First-principles data

At the r2SCAN+rVV10 level, the band of the Si-H stretch of SiH2 bonded to two O (2 modes per cell) at the reacting site after the step O-SiH2I* + H2O → O-SiH2(OH)* + HI (earlier: SiH2I2 binds at O-H and loses I as HI) on (101)-oriented alpha-cristobalite SiO<sub>2</sub> with 4.9 Q3 Si-OH surface sites per nm² (A<sub>cell</sub> = 1.6 nm²) (remark: the product may have lower forms) shows an average interatomic distance in the bonds that stretch of 1.475 Å and a Cartesian interatomic force constant along the bond of 17.2 eV/Å².

According to HSE06, Mo at an interstitial site in monoclinic hafnium dioxide (P2<sub>1</sub>/c) (most stable configuration of each charge state) (remark: not checked against measurements) has an E(+/2+) - E<sub>VBM</sub> of 3.48 eV, a pressure coefficient of the (+2/+1) charge transition level with respect to the valence band edge of 41 meV/GPa and a pressure coefficient of the (+2/+1) transition level relative to the conduction band, as depth below the CBM of -41 meV/GPa.

At the B3LYP-D4/C-PCM level, the intermediate in the aqueous oxidation of the Si-Si bond of Si(OH)3-SiH3 (a cluster model of silicon) by HO2⁻ (6 further explicit waters, etchant at 1 mol/L, multistep oxidation; at this point: adduct) shows a Si(central)–Si(leaving) bond length of 2.379 Å.

According to PBE0-D3(BJ)//ωB97X-D3(BJ), the gas-phase dissociative ionization e⁻ + MgCl(NHMe) → MgCl + NHMe⁺ (rearranged) + 2 e⁻ (remark: not checked against measurements) has a thermodynamic energy threshold E<sub>thr</sub> at 0 K of 9.00 eV.

At the r2SCAN ΔSCF on r2SCAN+rVV10 geometries level, an N atom (bonded to 2 H and N; donating an H bond to O) of intact adsorbed N2H4 on a-Al<sub>2</sub>O<sub>3</sub> (7.2 OH/nm²) (coverage = 0.90/nm2) (remark: not checked against measurements; one small patch, and a learned potential made the glass; the surface is metastable, as it has a lower form) shows a N 1s binding energy minus that of N bonded to 2 H and N in gaseous N<sub>2</sub>H<sub>4</sub> of 0.29 eV, an initial-state contribution to the N 1s core-level shift relative to N bonded to 2 H and N in gas-phase N<sub>2</sub>H<sub>4</sub> of 1.51 eV and a relaxation contribution to the N 1s chemical shift, referenced to nitrogen bonded to 2 H and one N in the free N<sub>2</sub>H<sub>4</sub> molecule of -1.22 eV.

At the harmonic transition-state theory on r2SCAN+rVV10//rev-vdW-DF2 level, the elementary step Ru(PF<sub>3</sub>)* → Ru* + PF<sub>3</sub>* over the (0001) facet of ruthenium with phosphorus preadsorbed at 5.9 atoms nm⁻² (lateral cell area: 1.02 nm²) (remark: the same calculation in rev-vdW-DF2 missed its lab check on clean surfaces' barriers; the surface itself rearranges; an adsorbed state may be short-lived; the barrier may be too low, as DFT didn't follow the whole path) shows a log10 of the reverse rate coefficient in s⁻¹ per surface site at 300 °C, for unit coverages of the reacting species of 1.2.

At the rev-vdW-DF2 level, the bond-breaking step MoO<sub>2</sub>F* → MoO<sub>2</sub>* + F* on carbon-precovered molybdenum (110), 7.1 C nm⁻² (lateral cell area: 1.12 nm²) (remark: this method missed its lab check on clean surfaces' barriers; the layer has a lower arrangement that the search missed; the barrier may be too high, as the path starts above the reactants' lowest state; the surface itself rearranges; the search may have missed a lower arrangement of the layer; may include a further rebuilding of the surface; DFT didn't follow the whole path) shows a transition-state energy relative to that on the clean surface, both referenced to the gas phase of -0.56 eV.

According to ωB97M-V//ωB97X-D3(BJ), the gas-phase dissociation Te(NH2)(NEtMe)⁻ → Te(NH2) + NEtMe⁻ (remark: not checked against measurements) has a 0 K dissociation energy of 1.52 eV.

At the HSE06-D3(BJ)//r2SCAN+rVV10 level, the etch step (*O)(*Si)(*SiCl)SiCl + HCl(g) → (*Si)(*SiCl)SiCl2···*OH (HCl adding across the Si-O back bond; O inserted in one of its back bonds) on Cl/Si(100)-(2×1) with Cl-Si-Si-Cl dimers (1.18 nm² slab model) (remark: r2SCAN+rVV10 missed its lab check on barriers) shows a forward barrier from the adsorbed state of 1.30 eV, a ΔE<sub>TS</sub> vs. isolated reactants of 1.13 eV, a back-reaction barrier of 0.04 eV and an overall E<sub>a</sub> (max. rise from any state to a later state) of 1.30 eV.

According to ωB97M-V//ωB97X-D3(BJ), the gas-phase dissociation TiCp(NH2)3⁻ → Ti(NH2)3 + Cp⁻ (remark: not checked against measurements) has a 0 K dissociation energy of 1.82 eV.

At the ωB97M-V//ωB97X-D3(BJ) level, the gas-phase dissociative ionization e⁻ + HfF(NMe2)2 → Hf(NMe2)2 + F⁺ + 2 e⁻ (remark: not checked against measurements) shows a thermodynamic energy threshold E<sub>thr</sub> at 0 K of 24.08 eV.

At the r2SCAN+rVV10 level, a free-standing (112) film of 10 cation layers cut from tetragonal (P42/nmc) ZrO2 (indexed on a 3.6 × 3.6 × 5.2 Å cell, bare) (remark: not checked against measurements) shows a cation sublattice layer spacing L1–L2 (L1 at the surface, both faces averaged) of 1.524 Å, a cation sublattice layer spacing L2–L3 (L1 at the surface, both faces averaged) of 1.997 Å, a cation sublattice layer spacing L3–L4 (L1 at the surface, both faces averaged) of 1.790 Å, a cation sublattice layer spacing L4–L5 (L1 at the surface, both faces averaged) of 1.823 Å and a cation sublattice layer spacing L5–L6 (L1 at the surface, both faces averaged) of 1.821 Å.